Pb6SbSnS8 (P1, No. 1), middle pair by r²SCAN (remark: doubtful: it includes the strain energy of another functional's geometry) → binding energy E_b of the defect pair (negative for attraction) -0.231 eV
K3BP2 (C2/c, No. 15), (110) facet, 18.5 Å film by HISS (remark: doubtful: it includes the strain energy of another functional's geometry) → surface energy 0.25 J/m^2